First-principles data

formula, case, method, remark, "core-level Ru 3d5/2 binding energy (from the Fermi level, calibrated to one measured line) [eV]", core-level Ru 3d5/2 binding-energy shift (relative to the substrate's own line) [eV], initial-state part of the Ru 3d5/2 shift (relative to the substrate's own line) [eV], final-state (screening) part of the Ru 3d5/2 shift (relative to the substrate's own line) [eV]
"Ru(0001)-p(2×2)-O (θ = 1/4, hcp sites)", "surface Ru atom (bonded to H, O and 9 Ru; 1.1 Å below the adsorbate-free surface's top heavy atom) beside the adsorbed product of the step H2O → OH* + H* (H2O dissociates at a bond to H), coverage 0.99 per nm²", r2SCAN ΔSCF on r2SCAN+rVV10 geometries, the product may have lower forms, 280.05, 0.06, 0.13, -0.07